DFT results

We ran r2SCAN+SOC on IrPd<sub>2</sub>NiGe<sub>2</sub> in P4/nmm and found that its density of states within about 0.4 eV of the Fermi level is 0.407 states/eV per atom.
We ran r²SCAN on the point defect N<sub>C</sub> in Si<sub>2</sub>CGe in P3m1 (site fraction 1/9) and found that its density of states within about 0.4 eV of the Fermi level is 0.186 states/eV per atom.
We ran GGA-PBE on the point defect V<sub>O</sub><sup>0</sup> (next to 2 Ru and 1 W) in WRu<sub>2</sub>IrO<sub>8</sub> in Cmmm (supercell of 24 atoms) and found that its density of states within about 0.4 eV of the Fermi level is 0.633 states/eV per atom.
We ran GGA-PBE on the point defect V<sub>N</sub><sup>0</sup> in TiMoN in P3m1 (supercell of 27 atoms) and found that its density of states within about 0.4 eV of the Fermi level is 0.556 states/eV per atom.